Computed values

We ran optB86b-vdW on a bilayer of α-In2Se3-type Al2Te3 (fourfold side down) on α-In2Se3-type Al2Te3 (fourfold side up) in AcBbA CbBaC stacking (stacking sequence read from the bottom up, capital letters denote anions) (remark: not checked against measurements) and found that its rigid-layer shear mode frequency is 12.5 cm^-1 and its interlayer breathing frequency ω_LB in the rigid-layer model is 20.5 cm^-1.
We ran rev-vdW-DF2 on a parallel bilayer of Bi2Se3 in AbCaB CaBcA stacking (stacking sequence read from the bottom up, capital letters denote anions) (remark: not checked against measurements) and found that its rigid-layer shear mode frequency is 14.9 cm^-1 and its interlayer breathing frequency ω_LB in the rigid-layer model is 19.4 cm^-1.
We ran rev-vdW-DF2 on a bilayer of H-WSTe (Te-W-S from the bottom) on H-WSTe (S-W-Te from the bottom) in AbA CbC stacking (stacking sequence read from the bottom up, capital letters denote anions) (remark: not checked against measurements) and found that its rigid-layer shear mode frequency is 4.8 cm^-1 and its interlayer breathing frequency ω_LB in the rigid-layer model is 22.5 cm^-1.